Calculated properties

crystal & symmetry & system & method & remark & result \\
\hline
alpha-aluminum(III) oxide & R$\bar{3}$c, rhombohedral & (La$_\text{Al}$ + H$_\text{i}$) complex & PBE0 & the host may rearrange around La_Al–H_i(+3) & E$_{bind}$ for (La$_\text{Al}$-H$_\text{i}$)$^{•••}$ formed from La$_\text{Al}^{••}$ + H$_\text{i}^{•}$ (positive if bound) -0.15 eV \\
α-gallium mononitride & - & (C$_\text{Ga}$ + P$_\text{N}$) complex & DFT-HSE06 & C_Ga–P_N(+1) can rearrange into a lower defect; C_Ga–P_N can rearrange into a lower defect & E$_{bind}$ for Fermi level in the middle of the gap (positive if bound) 1.63 eV; E$_{bind}$ for Fermi level at the conduction band minimum (positive if bound) 1.63 eV; E$_{bind}$ for neutral pair from neutral constituents (positive if bound) 1.63 eV \\
monoclinic hafnium zirconate (HfZrO$_4$) & Pc, monoclinic & (Al$_\text{Zr}$ + Sr$_\text{Hf}$) complex, ordered alloy structure & DFT-HSE06 & the host may rearrange around Al_Zr–Sr_Hf(0) & E$_{bind}$ for (Al$_\text{Zr}$-Sr$_\text{Hf}$)$^{×}$ formed from Al$_\text{Zr}^{×}$ + Sr$_\text{Hf}^{×}$ (positive if bound) 1.46 eV \\
ferroelectric orthorhombic hafnium(IV) oxide & - & (Sr$_\text{Hf}$ + Ta$_\text{Hf}$) complex & DFT-r2SCAN & Sr_Hf–Ta_Hf(-7) may not be converged; some electrons of Sr_Hf–Ta_Hf(-7) may be the host's own; some electrons of Ta_Hf(-5) may be the host's own; Ta_Hf(-5) may not be converged & E$_{bind}$ for (Sr$_\text{Hf}$-Ta$_\text{Hf}$)′′′′′′′ formed from Sr$_\text{Hf}$′′ + Ta$_\text{Hf}$′′′′′ (positive if bound) -1.13 eV \\
monoclinic indium gallium zinc oxide (InGaZnO$_4$) & P2/m, monoclinic & (Zn$_\text{Ga}$ + V$_\text{In}$) complex, ordered alloy structure & DFT-HSE06 & the host may rearrange around Zn_Ga–v_In(-1); Zn_Ga–v_In can rearrange into a lower defect; the host may rearrange around v_In(0) & E$_{bind}$ for (Zn$_\text{Ga}$-V$_\text{In}$)′ formed from Zn$_\text{Ga}$′ + V$_\text{In}^{×}$ (positive if bound) 0.31 eV \\
β-trisilicon tetranitride & P6$_3$/m, hexagonal & (C$_\text{N}$ + P$_\text{Si}$) complex & DFT-HSE06 & - & E$_{bind}$ for Fermi level at the valence band maximum (positive if bound) -0.29 eV; E$_{bind}$ for Fermi level in the middle of the gap (positive if bound) 1.52 eV; E$_{bind}$ for neutral pair from neutral constituents (positive if bound) 4.19 eV \\
wurtzite aluminium nitride & - & (B$_\text{Al}$ + Hf$_\text{Al}$) complex & DFT-r2SCAN & - & E$_{bind}$ for (B$_\text{Al}$-Hf$_\text{Al}$)$^{••}$ formed from B$_\text{Al}^{•}$ + Hf$_\text{Al}^{•}$ (positive if bound) -0.15 eV; E$_{bind}$ for (B$_\text{Al}$-Hf$_\text{Al}$)$^{•}$ formed from B$_\text{Al}^{×}$ + Hf$_\text{Al}^{•}$ (positive if bound) 0.17 eV; E$_{bind}$ for (B$_\text{Al}$-Hf$_\text{Al}$)$^{×}$ formed from B$_\text{Al}^{×}$ + Hf$_\text{Al}^{×}$ (positive if bound) 0.41 eV; E$_{bind}$ for (B$_\text{Al}$-Hf$_\text{Al}$)′ formed from B$_\text{Al}^{×}$ + Hf$_\text{Al}$′ (positive if bound) 0.79 eV \\
wurtzite zinc monoxide & P6$_3$mc, hexagonal & (In$_\text{Zn}$ + In$_\text{Zn}$) complex & PBE0 & - & E$_{bind}$ for (In$_\text{Zn}$-In$_\text{Zn}$)$^{••}$ formed from In$_\text{Zn}^{•}$ + In$_\text{Zn}^{•}$ (positive if bound) -0.50 eV \\
baddeleyite (zirconium(IV) oxide) & - & (Hf$_\text{Zr}$ + La$_\text{Zr}$) complex & DFT-HSE06 & - & E$_{bind}$ for Fermi level in the middle of the gap (positive if bound) 0.01 eV; E$_{bind}$ for Fermi level at the conduction band minimum (positive if bound) 0.01 eV; E$_{bind}$ for neutral pair from neutral constituents (positive if bound) 0.04 eV \\
alpha-quartz silicon(IV) oxide & P3$_2$21, trigonal & (C$_\text{O}$ + S$_\text{O}$) complex & DFT-r2SCAN & C_O–S_O(-2) has rearranged away from the named sites & E$_{bind}$ for (C$_\text{O}$-S$_\text{O}$)′′ formed from C$_\text{O}$′′ + S$_\text{O}^{×}$ (positive if bound) 1.51 eV \\
beta-Ga2O3 & C2/m & C on O's site next to Hf on Ga's site & PBE0 & - & E$_{bind}$ for (C$_\text{O}$-Hf$_\text{Ga}$)$^{•}$ formed from C$_\text{O}^{×}$ + Hf$_\text{Ga}^{•}$ (positive if bound) -0.52 eV; E$_{bind}$ for (C$_\text{O}$-Hf$_\text{Ga}$)′ formed from C$_\text{O}$′′ + Hf$_\text{Ga}^{•}$ (positive if bound) 0.70 eV \\
hexagonal La2O3 & P-3m1 & Ge on La's site next to a vacancy of O & PBE0 & - & E$_{bind}$ for (Ge$_\text{La}$-V$_\text{O}$)$^{•••}$ formed from Ge$_\text{La}^{•}$ + V$_\text{O}^{••}$ (positive if bound) 0.41 eV; E$_{bind}$ for (Ge$_\text{La}$-V$_\text{O}$)$^{•}$ formed from Ge$_\text{La}$′ + V$_\text{O}^{••}$ (positive if bound) 1.47 eV; E$_{bind}$ for (Ge$_\text{La}$-V$_\text{O}$)′ formed from Ge$_\text{La}$′ + V$_\text{O}^{×}$ (positive if bound) 1.10 eV; E$_{bind}$ for (Ge$_\text{La}$-V$_\text{O}$)′′′ formed from Ge$_\text{La}$′′′ + V$_\text{O}^{×}$ (positive if bound) 1.50 eV \\
4H-SiC & P63mc & Mg on Si's site next to interstitial C & DFT-HSE06 & Mg_Si–C_i can rearrange into a lower defect & E$_{bind}$ for Fermi level in the middle of the gap (positive if bound) 2.21 eV; E$_{bind}$ for Fermi level at the conduction band minimum (positive if bound) 0.00 eV; E$_{bind}$ for neutral pair from neutral constituents (positive if bound) 3.51 eV \\
cubic gallium monoarsenide & - & (Mg$_\text{Ga}$ + Sn$_\text{Ga}$) complex & DFT-r2SCAN & - & E$_{bind}$ for (Mg$_\text{Ga}$-Sn$_\text{Ga}$)$^{×}$ formed from Mg$_\text{Ga}$′ + Sn$_\text{Ga}^{•}$ (positive if bound) 0.27 eV \\
bixbyite In2O3 & Ia-3 & C on O's site next to W on In's site & DFT-r2SCAN & the host may rearrange around C_O–W_In(+8); C_O–W_In(+8) may not be converged; C_O(+5) may not be converged; a level of C_O–W_In may be missing & E$_{bind}$ for (C$_\text{O}$-W$_\text{In}$)$^{••••••••}$ formed from C$_\text{O}^{•••••}$ + W$_\text{In}^{•••}$ (positive if bound) -5.03 eV \\
cubic magnesium monoxide (MgO) & Fm$\bar{3}$m, cubic & (B$_\text{Mg}$ + V$_\text{Mg}$) complex & DFT-HSE06 & - & E$_{bind}$ for Fermi level at the valence band maximum (positive if bound) 0.70 eV; E$_{bind}$ for Fermi level in the middle of the gap (positive if bound) 1.87 eV; E$_{bind}$ for neutral pair from neutral constituents (positive if bound) 6.39 eV \\
zinc-blende CdTe & F-43m & As on Te's site next to P on Te's site & DFT-HSE06 & the host may rearrange around As_Te(+1); the host may rearrange around P_Te(+1) & E$_{bind}$ for (As$_\text{Te}$-P$_\text{Te}$)$^{••}$ formed from As$_\text{Te}^{•}$ + P$_\text{Te}^{•}$ (positive if bound) 0.88 eV \\
germanium-I & - & (In$_\text{Ge}$ + H$_\text{i}$) complex & DFT-HSE06 & - & E$_{bind}$ for Fermi level at the valence band maximum (positive if bound) 0.66 eV; E$_{bind}$ for Fermi level in the middle of the gap (positive if bound) 0.66 eV; E$_{bind}$ for Fermi level at the conduction band minimum (positive if bound) 0.06 eV; E$_{bind}$ for neutral pair from neutral constituents (positive if bound) 1.33 eV \\
zinc-blende InP & F-43m & N on P's site next to Sn on In's site & DFT-r2SCAN & - & E$_{bind}$ for (N$_\text{P}$-Sn$_\text{In}$)$^{•}$ formed from N$_\text{P}^{×}$ + Sn$_\text{In}^{•}$ (positive if bound) -0.12 eV \\
α-quartz germanium(IV) oxide & P3$_1$21, trigonal & (V$_\text{O}$ + V$_\text{O}$) complex & PBE0 & v_O–v_O(+4) may not be converged & E$_{bind}$ for (V$_\text{O}$-V$_\text{O}$)$^{••••}$ formed from V$_\text{O}^{••}$ + V$_\text{O}^{••}$ (positive if bound) 0.07 eV \\
c-elemental silicon & - & (Ge$_\text{Si}$ + Se$_\text{Si}$) complex & DFT-r2SCAN & - & E$_{bind}$ for (Ge$_\text{Si}$-Se$_\text{Si}$)$^{••}$ formed from Ge$_\text{Si}^{×}$ + Se$_\text{Si}^{••}$ (positive if bound) 0.08 eV; E$_{bind}$ for (Ge$_\text{Si}$-Se$_\text{Si}$)$^{•}$ formed from Ge$_\text{Si}^{×}$ + Se$_\text{Si}^{•}$ (positive if bound) 0.05 eV; E$_{bind}$ for (Ge$_\text{Si}$-Se$_\text{Si}$)$^{×}$ formed from Ge$_\text{Si}^{×}$ + Se$_\text{Si}^{×}$ (positive if bound) 0.04 eV \\
zinc-blende SiGe & F-43m & vacancy of Ge next to interstitial F, an ordered alloy & DFT-HSE06 & v_Ge–F_i(+1) can rearrange into a lower defect; v_Ge–F_i can rearrange into a lower defect; v_Ge(0) can rearrange into a lower defect; F_i(+1) can rearrange into a lower defect; F_i can rearrange into a lower defect & E$_{bind}$ for (V$_\text{Ge}$-F$_\text{i}$)$^{•}$ formed from V$_\text{Ge}^{×}$ + F$_\text{i}^{•}$ (positive if bound) 2.28 eV \\
Cu2O & Pn-3m & Cl on O's site next to Na on Cu's site & DFT-HSE06 & Cl_O–Na_Cu(-1) has rearranged away from the named sites; the host may rearrange around Cl_O(-1) & E$_{bind}$ for Fermi level at the conduction band minimum (positive if bound) 0.30 eV \\
bixbyite yttrium sesquioxide & - & (F$_\text{O}$ + Si$_\text{Y}$) complex & PBE0 & - & E$_{bind}$ for (F$_\text{O}$-Si$_\text{Y}$)$^{•••}$ formed from F$_\text{O}^{•}$ + Si$_\text{Y}^{••}$ (positive if bound) 0.13 eV; E$_{bind}$ for (F$_\text{O}$-Si$_\text{Y}$)$^{••}$ formed from F$_\text{O}^{•}$ + Si$_\text{Y}^{•}$ (positive if bound) 0.35 eV; E$_{bind}$ for (F$_\text{O}$-Si$_\text{Y}$)$^{×}$ formed from F$_\text{O}^{•}$ + Si$_\text{Y}$′ (positive if bound) 1.10 eV; E$_{bind}$ for (F$_\text{O}$-Si$_\text{Y}$)′ formed from F$_\text{O}^{×}$ + Si$_\text{Y}$′ (positive if bound) 1.15 eV; E$_{bind}$ for (F$_\text{O}$-Si$_\text{Y}$)′′ formed from F$_\text{O}$′ + Si$_\text{Y}$′ (positive if bound) 0.89 eV \\
BN & F-43m & Be on B's site next to a vacancy of N & DFT-HSE06 & Be_B–v_N(-2) has rearranged away from the named sites; v_N can rearrange into a lower defect & E$_{bind}$ for Fermi level at the conduction band minimum (positive if bound) 0.14 eV \\
tetragonal hafnium(IV) silicate (HfSiO$_4$) & I4$_1$/amd, tetragonal & (Al$_\text{Si}$ + Al$_\text{Si}$) complex & PBE0 & the host may rearrange around Al_Si–Al_Si(+1) & E$_{bind}$ for (Al$_\text{Si}$-Al$_\text{Si}$)$^{•}$ formed from Al$_\text{Si}^{×}$ + Al$_\text{Si}^{•}$ (positive if bound) 1.09 eV \\